formula & space group & case & theory & calculated largest gap near E$_{F}$ [eV] & calculated HOMO-LUMO energy gap ΔE$_{HL}$ [eV] & net magnetic moment of the simulation cell (spin only) [Bohr magnetons] & largest local magnetic moment (spin contribution) [Bohr magnetons] \\
\hline
GaNO$_{4}$ & I$\bar{4}$ & Cd-for-Ga substitution, 1 out of 4 & HSE06@PBE & 5.062 & 0.454 & 1 & 0.083 \\